First-principles data

(ethylcyclopentadienyl)(pyrrolyl)ruthenium adsorbed on bare (0001) face of ruthenium (A = 1.01 nm², P = 10 Pa) was studied in transition-state theory on rev-vdW-DF2//r²SCAN+rVV10 (remark: this method missed its lab check on desorption; crowded by its periodic images; the adsorbed molecule has a nearly broken bond), where its log10 of the equilibrium fractional coverage by the intact molecule, ignoring reactions (250 °C) equals 0.0.

Within transition-state theory on rev-vdW-DF2//r²SCAN+rVV10, bis(tert-butylimido)bis(dimethylamido)molybdenum adsorbed on amorphous SiO2 with 4.1 OH per nm² (1.45 nm² cell, gas at 10 Pa) (remark: not checked against measurements; one patch of a glass that a learned potential made; the slab has a lower form) is found to have a log10 of the equilibrium fractional coverage by the intact molecule, ignoring reactions (250 °C) of -6.0.

Tetrakis(tert-butoxo)hafnium adsorbed on a full inhibitor layer of butanal (bound by butanal → C4H8O*; 0.9 per nm²) on amorphous Si3N4 with 4.3 NH2 and 4.3 NH per nm² (1.16 nm² cell, gas at 10 Pa) was studied in transition-state theory on ωB97M-V//r²SCAN+rVV10 (remark: not checked against measurements; crowded by its periodic images; one patch of a glass that a learned potential made; the slab has a lower form; with estimated vibrations), where its log10 of the equilibrium fractional coverage by the intact molecule, ignoring reactions (250 °C) equals -2.1.